We ran a collision-limit estimate on ωB97M-V//PBE0-D3(BJ) with Lindemann falloff on the gas-phase reaction Cu(P(CH3)3)Cp → Cu(P(CH3)3) + Cp (remark: not checked against measurements; unsure, as CCSD(T) disagrees) and found that its common logarithm of an upper bound to k in s⁻¹ at 300 °C, N2 bath gas at 100 Pa is -13.5. When the gas-phase reaction CuF → Cu + F is calculated with a collision-limit estimate on CCSD(T)//PBE0-D3(BJ) with Lindemann falloff (remark: not checked against measurements; a large T1 diagnostic; the program warned about an electronic state), the common logarithm of an upper bound to k in s⁻¹ at 300 °C, N2 bath gas at 100 Pa is -30.0. When the gas-phase reaction Ru(Me-amd)2(CO)2 → Ru(Me-amd)(CO)2 + Me-amd (Me-amd: N,N'-dimethylacetamidinate) is calculated with a collision-limit estimate on ωB97M(2)//PBE0-D3(BJ) with Lindemann falloff (remark: not checked against measurements), the common logarithm of an upper bound to k in s⁻¹ at 300 °C, N2 bath gas at 100 Pa is -9.2.